fluorinated monoclinic ZrO2(-111), with 18.0 F per nm², ligand transfer F* + Zn(C2H5)2 → C2H5* + ZnF(C2H5), which hands C2H5 to a top Zr atom (originally bonded to 5 F and 3 O), 1.33 nm² cell
functional: RPBE//r²SCAN+rVV10
remark: not checked against measurements; the starting site has a lower form; the surface is metastable, as it has a lower form
adsorption energy E_ads prior to reaction, with negative values for exothermic adsorption: 0.53 eV
energy change of reaction, separated reactants to products after desorption: 1.27 eV
reaction energy from the separated reactants to the adsorbed products, before desorption: 1.56 eV
desorption energy of the gaseous reaction product: -0.29 eV

a-Al2O3 surface, F surface density 7.2 nm⁻², ligand transfer F* + Zn(C2H5)2 → C2H5* + ZnF(C2H5), which hands C2H5 to a top Al atom (originally bonded to 2 O and 2 F), 1.11 nm² cell
functional: rev-vdW-DF2//r²SCAN+rVV10
remark: not checked against measurements; one patch of a glass that a learned potential made; the surface is metastable, as it has a lower form
adsorption energy E_ads prior to reaction, with negative values for exothermic adsorption: -0.61 eV
energy change of reaction, separated reactants to products after desorption: 0.57 eV
reaction energy from the separated reactants to the adsorbed products, before desorption: -0.37 eV
desorption energy of the gaseous reaction product: 0.95 eV

bare m-HfO2(-111), reaction Ta(NMe2)5 → Ta(NMe2)4* + NMe2* (dissociative adsorption), 1.31 nm² cell
functional: r²SCAN+rVV10
remark: not checked against measurements
E_ads of the unreacted molecule (negative = bound): -2.30 eV
energy of reaction, from isolated reactants to product: -2.17 eV
reaction energy ΔE, separated reactants → product, at the most favorable site found: -3.57 eV

(100) face of silicon in the 2×1 reconstruction, with each dimer passivated by one NH2 and one H and NH2 confined to one side of the row, etch step (*Si)2(*SiH)Si(NH2) + HBr(g) → (*Si)2SiBr(NH2) + *SiH2 (HBr breaking the Si-Si dimer bond), 1.18 nm² cell
functional: r²SCAN+rVV10
remark: not checked against measurements; a proton is already shared or passed in the adsorbed state
adsorption energy ΔE_ads of the unreacted species (more negative = more strongly bound): -1.07 eV

TiN(111) with a full monolayer of NH in the next-layer N positions, reaction N-H* + SiH2Cl2 → N-SiH2Cl* + HCl (first ligand exchange), 0.93 nm² cell
functional: rev-vdW-DF2//r²SCAN+rVV10
remark: not checked against measurements
E_ads of the unreacted molecule (negative = bound): -0.31 eV
energy change on going from the separated reactants to the separated products: -0.40 eV
reaction energy from separated reactants to adsorbed products, before desorption: -0.66 eV
energy cost of desorbing the gaseous product from the surface: 0.27 eV

bare GaAs(110) surface, reaction PH3(g) → PH2* + H* (dissociative adsorption; PH2 goes to the In atom and H to the As atom) at two bonded surface atoms (bare In and bare As), 1.35 nm² cell
functional: ωB97M-V//r²SCAN+rVV10
remark: not checked against measurements; the adsorbed state is at another site
E_ads of the unreacted molecule (negative = bound): -0.77 eV

NH2/NH-terminated β-Si3N4(0001) (6.0 and 6.0 nm⁻², respectively), etch step (*N)2(*NH)Si(NH2) + HCl(g) → (*N)2(*NH)SiCl + NH3(g) (HCl replacing NH2), 1.50 nm² cell
functional: ωB97M-V//r²SCAN+rVV10 with a CCSD(T) cluster correction
remark: not checked against measurements; a proton is already shared or passed in the adsorbed state
adsorption energy E_ads prior to reaction, with negative values for exothermic adsorption: -0.92 eV

clean In-adatom InN(0001)-(2×2) surface, reaction C3H8(g) → CH(CH3)2* + H* (dissociative adsorption; CH(CH3)2 goes to the In adatom and H to the In rest atom) at an adatom and the nearest rest atom (bare In and bare In), 1.30 nm² cell
functional: r²SCAN+rVV10
remark: not checked against measurements; its electronic state is in doubt; the path was followed in a higher electronic state; the surface has already gained unpaired spins
E_ads of the unreacted molecule (negative = bound): -0.44 eV

pristine Pt(111) surface, reaction MoCl5 → MoCl4* + Cl* (dissociative adsorption), 1.07 nm² cell
functional: rev-vdW-DF2//r²SCAN+rVV10
remark: not checked against measurements; its electronic state is in doubt
E_ads of the unreacted molecule (negative = bound): -2.52 eV
energy of reaction, from isolated reactants to product: -2.58 eV

bare germanium (001) wafer surface, 2×1 reconstructed, reaction SnCl2(g) → SnCl2* (addition to dangling bonds; the Sn atom bridges the two sites) at neighbouring atoms of two dimers in one row (bare Ge and bare Ge), 2.56 nm² cell
functional: r²SCAN+rVV10
remark: not checked against measurements; one of the step's bonds has already formed
E_ads of the unreacted molecule (negative = bound): -2.15 eV

clean GaP(001)-(2×4), heterodimer-terminated, reaction AsH2C(CH3)3(g) → AsHC(CH3)3* + H* (dissociative adsorption; AsHC(CH3)3 goes to the Ga atom and H to the P atom) at the two atoms of one dimer (bare Ga and bare P), 2.36 nm² cell
functional: r²SCAN+rVV10
remark: not checked against measurements
binding energy of the reactant to the surface (negative if bound): -0.91 eV
reaction energy ΔE_r with respect to the isolated reactants: -1.16 eV

bare In0.25Ga0.75N(10-10) surface, reaction Ga(CH3)3(g) → Ga(CH3)2* + CH3* (dissociative adsorption; Ga(CH3)2 goes to the N atom and CH3 to the Ga atom) at two bonded surface atoms (bare Ga and bare N), 1.39 nm² cell
functional: HSE06-D3(BJ)//r²SCAN+rVV10
remark: not checked against measurements; one random arrangement of the alloy
E_ads of the unreacted molecule (negative = bound): -1.93 eV
energy of reaction, from isolated reactants to product: -2.68 eV